monoclinic Pt2Ag4Au5 (C2/m) | r²SCAN | reflectance at 450 nm 54 % | reflectance at 550 nm 63 % | reflectance at 633 nm 68 % | reflectance at 650 nm 69 %
Y2ScP3 (I4/mmm) | r²SCAN | reflectance at 450 nm 36 % | reflectance at 550 nm 38 % | reflectance at 633 nm 39 % | reflectance at 650 nm 39 %
cubic Li2AuTl (F-43m) | r²SCAN | reflectance at 450 nm 55 % | reflectance at 550 nm 82 % | reflectance at 633 nm 85 % | reflectance at 650 nm 86 %
rhombohedral Ag6GaAl (R-3) | r²SCAN | reflectance at 450 nm 69 % | reflectance at 550 nm 75 % | reflectance at 633 nm 77 % | reflectance at 650 nm 77 %
hexagonal Sc2Co3Al (P63/mmc) | r²SCAN | reflectance at 450 nm 61 % | reflectance at 550 nm 56 % | reflectance at 633 nm 57 % | reflectance at 650 nm 58 %
hexagonal TaRuBe (P-62m) | r²SCAN | reflectance at 450 nm 54 % | reflectance at 550 nm 58 % | reflectance at 633 nm 56 % | reflectance at 650 nm 56 %
VS2 (P63mc) | r²SCAN+rVV10 | reflectance at 450 nm 31 % | reflectance at 550 nm 44 % | reflectance at 633 nm 44 % | reflectance at 650 nm 43 %
Zr5ZnSi3 (P63/mcm) | r²SCAN | reflectance at 450 nm 47 % | reflectance at 550 nm 51 % | reflectance at 633 nm 50 % | reflectance at 650 nm 49 %